Calculated properties

a-InGaZnO4 model prepared by cooling at 3 K/ps, O atom (bonded to 2 In and 1 Ga; to 1 In, 1 Ga and 1 Zn without the defect; 3.72 Å from the defect) at an O vacancy (charge 0; the missing O was bonded to 2 In and 1 Zn; nearest metals In at 1.8 Å, In at 1.9 Å, Zn at 2.0 Å, Ga at 3.0 Å and Zn at 3.4 Å) by r2SCAN meta-GGA (remark: not checked against measurements; a learned potential made the glass; with the core hole its sign may differ) -> initial-state O 1s binding-energy shift (relative to its element's mean in the defect-free film) -0.31 eV, initial-state O 1s binding-energy shift (relative to the same atom without the defect) -0.21 eV